Simulation summary

Crystal	Symmetry	Case	Functional	Result
TiMn3Co8Si4	Pm-3m	(221) facet	r2SCAN meta-GGA	surface energy σ 2.70 J m⁻²
TlRuO4	P21/c	-	r2SCAN+U	calculated smallest direct gap 1.18 eV
Fe11Co2Pt3	Pm-3m	(110) facet	r2SCAN meta-GGA	surface energy σ 2.23 J m⁻²
NaMnVF7	Cc	-	r2SCAN+U	theoretical density 2.84 g/cm3